{"formula": "TaSiC2", "sg": "R3m", "case": "(11-20) surface, 8.0 Å film", "xc": "PBE", "electron work function [eV]": 4.08}